LaSb3Te6 (space group No. 11); r²SCAN+rVV10; formation energy per atom -0.55 eV atom⁻¹
PdPt3 (space group No. 139), neutral vacancy on the Pd sublattice (V_Pd); r2SCAN; ΔM_tot per vacancy -3.65 μ_B
La3GdO6 (space group No. 206); r2SCAN; shear modulus 45 GPa; elastic modulus (E) 121 GPa
HfAl8C7 (space group No. 166); r2SCAN; shear modulus 135 GPa; elastic modulus (E) 324 GPa
ScMgAl2 (space group No. 123); BEEF-vdW; average volume per atom 18.8 A^3/atom
TbRh2Ge2(105) surface (space group No. 139); r2SCAN; workfunction 4.00 eV
TaNb2Au (space group No. 40); r2SCAN; shear modulus 73 GPa; elastic modulus (E) 196 GPa
Ba3BiN (space group No. 194); HSE06; calculated band gap 1.41 eV
Y2GeO5 (yttrium oxyorthogermanate) (space group No. 15); HSE06; static dielectric constant ε0 9.4
Ti3V2Ge3 (space group No. 193); r2SCAN; resistivity–mean free path product 35.6 10⁻¹⁶ Ω m²; ρλ along the best axis 21.7 10⁻¹⁶ Ω m²; ρ0λ along the worst transport axis 52.4 10⁻¹⁶ Ω m²; spin polarization of the current (negative for minority spin) 0.00 %
chalcopyrite ZnSnAs2 (space group I-42d); r²SCAN+rVV10; K0 65 GPa
Sc4TaN5 (space group No. 87), neutral vacancy on the N sublattice (V_N), N-rich; r2SCAN; E_form 4.21 eV
CaAlO(BO3) (space group No. 37), (010) face; r2SCAN; E_ads(NH3) on a metal or metalloid ion -0.74 eV
ScInTe2 (space group No. 166), neutral vacancy on the Te sublattice (V_Te), Te-rich; r²SCAN+rVV10; E_form 3.26 eV
BaZn(SeO3)2 (space group No. 14); r²SCAN+rVV10; average volume per atom 15.9 A^3/atom
Ga3AlP4 (space group No. 121), Ga-site vanadium; the study of a defect (r²SCAN, against HSE06's band edges); energy of formation of the defect with the Fermi energy at the gap centre, in the growth limit that favours it 1.46 eV; mid-gap defect formation energy minimised over sites and allowed chemical potentials 1.45 eV
rock salt nickel oxide; r²SCAN+U+rVV10; K0 219 GPa; vs measured: bulk modulus = 191 GPa
NdGaSb2(001) surface (space group No. 122), slab: large; the study of adsorption in HSE06+D4 (starting from r²SCAN's structures); E_ads of CO (HSE06+D4) -0.80 eV
Y2Mn2Co15(10-11) surface (space group No. 166), slab: large; RPBE; H adsorption energy (RPBE) -0.55 eV; S adsorption energy (RPBE) -2.364 eV; ΔE_H* − ΔE_S* (RPBE) 1.82 eV
YP5 (yttrium pentaphosphide) (space group No. 11); the study of doping limits (r²SCAN, against HSE06's band edges); n-type doping limit below the CBM -1.16 eV
Aurivillius-phase strontium bismuth tantalate (space group No. 36); r²SCAN+rVV10 (remark: or more); electron effective mass in the heaviest direction 50 mₑ
La3YO6 (space group No. 206); DD-r²SCANH with spin-orbit coupling; DD-r2SCANH minimum direct gap minus fundamental gap 0.18 eV
inverse perovskite Eu3PbO; r2SCAN; density 8.85 g/cm³; E_hull (compound itself excluded from the hull) -71 meV/atom; cohesive energy per atom 4.14 eV atom⁻¹; electronic density of states at the Fermi level N(EF) 0.39 per eV per atom
Zr3PbO (space group Cmcm), interstitial P; r2SCAN; change in total magnetic moment of the cell on adding one P atom 0.00 μ_B
Cs2TeO2F4 (space group I4/mmm); HSE06; calculated lowest direct bandgap 5.29 eV
titanite-type CaAlSiO4F, start: r²SCAN; G₀W₀@r²SCAN; smallest direct quasiparticle gap from G0W0 on top of r2SCAN 8.85 eV; lowest direct bandgap relative to the fundamental bandgap (one-shot GW from r2SCAN) 0.00 eV
Bi4Te3Se3(10-17) surface (space group No. 160); r²SCAN+rVV10; E_surf 0.48 J/m2
YZnPO (space group R-3m); r2SCAN; density 5.09 g/cm³; E_hull (compound itself excluded from the hull) -39 meV/atom; cohesive energy per atom 5.04 eV atom⁻¹
In3AsSe6 (space group No. 2); r2SCAN; average volume per atom 28.3 A^3/atom
InGaBi2 (space group I-42d), (001) surface; r2SCAN; E_surf 0.45 J/m2
Ni4Al (space group I4/m), (231) surface; r2SCAN; E_surf 2.28 J/m2
orthorhombic BiSbSe3 (space group No. 62); G0W0 with the Wannier-Mott model (from r²SCAN) (remark: with the binding by the Wannier-Mott model); lowest direct exciton energy (G0W0+BSE) 1.48 eV